At the DFT (PBEsol) level, TiS2 (titanium disulphide) (P42/mnm, #136) shows a density of electronic states g(E) within roughly 0.2 eV on either side of the Fermi level of 0.135 states/eV per atom.
According to PET-OMat-S (machine-learned potential), CsRbNa2Cd2O4 (C2, #5) (+2.4% biaxial strain parallel to (001)) has a strain energy E_s of 4.544 meV per atom and an average in-plane stress (σ_xx + σ_yy)/2 (tensile > 0) of 1.518 GPa.
At the SevenNet-l3i5 (machine-learned potential) level, ScNb4Fe5 (P4/mmm, #123) (under uniaxial strain of +1.2% in the [100] direction) shows a strain energy E_s of 0.751 meV per atom and a uniaxial stress (tension positive) of 1.380 GPa.
At the OFR2 level, Ti2Ru7 (Fmmm, #69) (under uniaxial strain of +1.5% in the [001] direction) shows a density of electronic states g(E) within roughly 0.2 eV on either side of the Fermi level of 1.267 states/eV per atom.
According to DFT (PBEsol), Ta3NbCo8Ga4 (Pm-3m, #221) (collinear AFM, moments changing sign from one (111) plane to the next) has a density of electronic states g(E) within roughly 0.4 eV on either side of the Fermi level of 1.043 states/eV per atom, a maximum local spin moment of 0.000 μ_B and an energy relative to the ferromagnetically initialized state of 55.76 meV per Co atom.
According to HSE06 hybrid DFT, RuCo2Ni2Si10 (R3m, #160) (-1.2% biaxial strain parallel to (0001)) has a computed band gap E_g of 0.00 eV.
According to DFT (PBEsol), TaVCo2 (P21/m, #11) has a density of electronic states g(E) within roughly 0.2 eV on either side of the Fermi level of 0.735 states/eV per atom.
According to DFT-LDA, MoClI3 (P63mc, #186) (keeping the HfClI3 lattice) has a magnetization M of 0.40 μB per atom.
According to DFT-LDA, PbBi2O6 (P-31m, #162) has a computed minimum direct energy gap of 0.995 eV.
According to SCAN0, Cd3MgSSe3 (P3m1, #156) has a computed band gap E_g of 2.82 eV.
According to r2SCAN+rVV10+SOC, Ta7Ni (Im-3m, #229) (biaxially strained by +2.25% in the (110) plane, cell otherwise fixed) has a density of electronic states g(E) within roughly 0.2 eV on either side of the Fermi level of 1.096 states/eV per atom.
According to DFT-LDA, TaAg5Zn4 (P4/mmm, #123) has a mean atomic volume of 14.9 Å^3/atom.
At the r2SCAN meta-GGA level, HfZr4N4 (I4/m) shows a density of electronic states g(E) within roughly 0.2 eV on either side of the Fermi level of 0.414 states/eV per atom.
According to r2SCAN meta-GGA, InGa2Al3P6 (R3) (on the lattice of InGa2Al3As6) has an average distance from each atom to its closest neighbor of 2.464 Å and a P-site bond length averaged over the 4 nearest neighbours of 2.488 Å.
At the MACE-MPA-0 (machine-learned potential) level, W2Pt4CuNi (P4/nmm) shows a mean atomic volume of 14.5 Å^3/atom.
According to r2SCAN meta-GGA, KNiRhCl6 (P312, #149) has a magnetization M of 0.22 μB per atom.